Calculations on the Si–Al complex (Si$_\text{Ge}$–Al$_\text{Ge}$) in alpha-quartz GeO$_{2}$ (defect charge of -1) with r²SCAN (remark: such values missed their lab check) yield an initial-state shift in Ge 2p core-electron binding energy (ΔCEBE) from its perfect-crystal value, for a single atom 4.1 Å from the defect center of -0.46 eV and an initial-state shift in Ge 2p core-electron binding energy (ΔCEBE) from its perfect-crystal value, for a single atom 4.5 Å from the defect center of -0.92 eV.